CmS2Br2 [C2/m] / r²SCAN+rVV10 / hole band mass in a direction inclined at 5° to [001] 8.4 m0 / b-axis hole effective mass 25 m0